near-interface C interstitial in nitrided SiO2/4H-SiC on the polar faces, 2.2 Å into the amorphous SiO2 from interface 2, the C face, (000-1), of 4H-SiC against nitrided SiO2, bonded to 1 O + 1 Si at charge +2, bonded to 1 O + 2 Si at charge -2 by HSE06 (remark: one site in one model; one charge is only metastable; includes a wider rearrangement of the stack; its rebonding leaves an atom further out short of a bond; the defect moves or rebonds away from this site; not converged with the cell's size; this method missed its lab check) → defect level (0/-2) above EV of a-SiO2 5.55 eV, thermodynamic transition level (0/-2), energy below the conduction band minimum of amorphous SiO2 1.92 eV, thermodynamic charge-state transition energy (-1/-2) measured from the valence band top of 4H-SiC 3.17 eV, energy of the 4H-SiC CBM above the -1/-2 transition level -0.04 eV, defect level (-1/-2) above EV of a-SiO2 5.46 eV, thermodynamic transition level (-1/-2), energy below the conduction band minimum of amorphous SiO2 2.01 eV
missing oxygen atom near the interface of o-HfO2(100) on a-SiO2, 4.5 Å from interface 1 on the orthorhombic HfO2 side, site coordinated by 3 Hf by HSE06 (remark: one site in one model; a metastable level; this method missed its lab check) → defect level (-1/-2) above EV of a-SiO2 5.76 eV, thermodynamic transition level (-1/-2), energy below the conduction band minimum of amorphous SiO2 1.71 eV